Computed values

We ran HISS on a (10-10) slab of Ga5 Rh1 Zr3 (P-62m, #189) (t_film = 11.4 Å) and found that its density of states within about 0.2 eV of the Fermi energy is 0.193 states/eV per atom.
We ran HSEsol+SOC on 211 MAX phase Ta2AlC and found that its density of states within about 0.2 eV of the Fermi energy is 0.305 states/eV per atom.
We ran PBEsol on a (110) slab of Co2 Fe3 (P4/mmm, #123) (t_film = 5.9 Å) and found that its density of states within about 0.2 eV of the Fermi energy is 0.788 states/eV per atom, its spin polarization near EF is -53.07 % and its largest on-site spin moment is 2.865 Bohr magnetons.
When a (10-10) slab of Mo7 Ta1 (R-3m, #166) (t_film = 3.9 Å) is calculated with PBEsol, the density of states within about 0.2 eV of the Fermi energy is 1.034 states/eV per atom.